Compound  System  Method  Remark  Closest O(ads)–Mo(surf) contact [Å]  Largest C-H bond length inside the adsorbate [Å]  d_C–O of the adsorbed species [Å]  d_O–H of the adsorbed species [Å]
CH3OH adsorbed on Mo(110) already carrying 10.7 O adatoms per square nanometre  1.12 nm² cell  rev-vdW-DF2  the layer has a lower arrangement that the search missed  2.37  1.10  1.47  0.98